Within PET-MAD-S 1.6 (machine-learned potential), Cd3Mg3Se5Te [P3m1] is found to have a G_VRH of 16.20 GPa, a polycrystalline Young's modulus (Hill) of 43.46 GPa, an elastic stiffness constant C11 of 68.67 GPa, an elastic stiffness constant C12 of 35.91 GPa, an elastic stiffness constant C13 of 31.64 GPa and an elastic stiffness constant C33 of 73.97 GPa.
Ge3Sn [#156] (ε = -3% along [11-20], all other strain components zero) was studied in r²SCAN, where its near-Fermi-level density of states (DOS, window half-width ≈ 0.2 eV) equals 0.057 states/eV per atom, its strain-induced change in total energy equals 9.605 meV per atom and its uniaxial stress (+ tensile, − compressive) equals -3.832 GPa.
Within GFN1-xTB (tight binding), Cu7Pd [#225] is found to have a cell volume per atom of 13.9 Å^3/atom.
Within vdW-DF3-opt1, NiAs-type titanium arsenide (P = 8 GPa) is found to have a theoretical bandgap of 0.00 eV.
Ta4NiCo [I422] was studied in r²SCAN, where its lowest ω_opt(Γ) (< 0 if imaginary) equals 66.90 cm^-1.
AuSb2 [Pnnm] was studied in GGA-PBEsol (remark: without LO-TO splitting), where its highest optical phonon frequency at Γ equals 165 cm^-1.
GeHgMgP4Si [#82] was studied in PET-MAD-S 1.6+D3(BJ) (machine-learned potential), where its bulk modulus equals 75 GPa.
NbC [P-6m2] was studied in DFT-LDA, where its enthalpy of formation equals -0.22 eV per atom. In experiments on NbC (cubic face-centered, Fm-3m), the formation enthalpy is -33.7 kcal/mol.